Calculated properties

Calculations on Zr3Al2O [P4/mbm] with r²SCAN yield a modulus of elasticity in shear of 52 GPa and a Young modulus of 137 GPa.
Calculations on ordered Sr$_{0.5}$Ca$_{0.5}$Cd$_2$ [P6/mmm] with r²SCAN yield a bulk modulus B of 36 GPa.